{"compound": "Ca3RuO6", "space_group": "No. 148", "method": "DFT (r2SCAN)", "lattice constant a [Å]": 9.330, "lattice constant c [Å]": 10.86}
{"compound": "GaAl5P6", "space_group": "P31m", "system": "In substituting for Al (site 1 of 2), 1 in 15", "method": "B1WC", "calculated widest gap near the Fermi level [eV]": 2.477, "calculated gap between filled and empty levels [eV]": 2.477}
{"compound": "CrAs2 (chromium diarsenide)", "space_group": "No. 34", "method": "B3LYP", "calculated widest gap near the Fermi level [eV]": 0.762, "calculated gap between filled and empty levels [eV]": 0.762, "largest spin moment on one atom [μB]": 2.607}
{"compound": "Cd3Zn2SSe4", "space_group": "Cm", "system": "neutral Zn vacancy (site 1 of 2), 30-atom cell, from the pure elements", "method": "PET-OMat-S (machine-learned potential)", "formation energy [eV]": 3.0}